First-principles data

1. the gas-phase ion-pair formation e⁻ + C2F5CH2OH → CF3CF2CH2⁺ (rearranged) + OH⁻ + e⁻, parent molecule: 2,2,3,3,3-pentafluoro-1-propanol: r2SCAN-D4//ωB97X-D3(BJ) (remark: not checked against measurements) minimum energy thermochemically required for the reaction at 0 K 10.24 eV